First-principles data

[DFT-r2SCAN] reduced-density amorphous InGaZnO4 (ρ = 5.24 g cm⁻³), O atom (bonded to 2 In and 1 Zn; 3.30 Å from the defect) at an O vacancy holding one H (charge -1; as H on metal; the missing O was bonded to 2 Ga and 1 Zn; nearest metals Zn at 1.5 Å, Ga at 1.7 Å, Ga at 2.1 Å, In at 3.3 Å and In at 3.8 Å) (remark: such values missed their lab check; a learned potential made the glass; metals trap two of the electrons, and in HSE06 such forms are almost never as stable as charge +1): quadrupole coupling C_Q of ¹⁷O = 3.61 MHz, field-gradient asymmetry η = 0.57